Simulation summary

Compound	Symmetry	Case	Functional	Remark	Surface energy [J/m²]
Hf3Si	Pm-3m	(111) surface, 9.7 Å film	DFT (PBEsol)	-	1.8
MgRuNiGa(110) surface	F-43m, No. 216	10.5 Å thick layer	MACE-MPA-0 (machine-learned potential)	-	1.4
Ti4Nb2Mo	P-1	(001) surface, 6.0 Å film	DFT (r2SCAN)	-	2.3
VMnCoSi(110) surface	F-43m, No. 216	4.0 Å thick layer	optPBE-vdW	doubtful: it includes the strain energy of another functional's geometry	2.3
Mn2ZrGe2(100) surface	I4/mmm, No. 139	7.5 Å thick layer	hybrid DFT (HSE06)	doubtful: it includes the strain energy of another functional's geometry	1.2
FeRh2Co(100) surface	I-4m2, No. 119	3.6 Å thick layer	BLYP	doubtful: it includes the strain energy of another functional's geometry	1.7
InAl2PSb2(11-20) surface	P3m1, No. 156	10.7 Å thick layer	hybrid DFT (HSE06)	-	0.4
TiRh6Al5(010) surface	Cmmm, No. 65	12.6 Å thick layer	PET-MAD-S 1.6 (machine-learned potential)	-	1.8
TaNbSn	I4mm	(100) surface, 3.5 Å film	DFT (LDA)	doubtful: it includes the strain energy of another functional's geometry	2.2
BaGa2Ge2(100) surface	I4/mmm, No. 139	13.4 Å thick layer	WC	doubtful: it includes the strain energy of another functional's geometry	0.6
Lu5Ir2(001) surface	C2/c, No. 15	7.0 Å thick layer	DFT (PBEsol)	-	1.4
Mg2V3O8(100) surface	C2/m, No. 12	4.9 Å thick layer	DFT (PBEsol)	-	1.2